Crystal & System & Functional & avg. d(Pd–N_ring) [Å] & Mean Pd–O(water) bond distance [Å] & Number of solute–outer water hydrogen bonds with the solute as donor & Number of HOH···solute hydrogen bonds from the outer waters \\
\hline
[Pd(C$_3$H$_4$N$_2$)$_2$(H$_2$O)$_2$]²⁺ dissolved in water & square planar, singlet, ligand bound by 2 ring N, protonated at ring N ×2; ligand, in any protonation state: pyrazole & B3LYP-D4/C-PCM with 12 explicit outer waters & 1.993 & 2.062 & 6 & 1 \\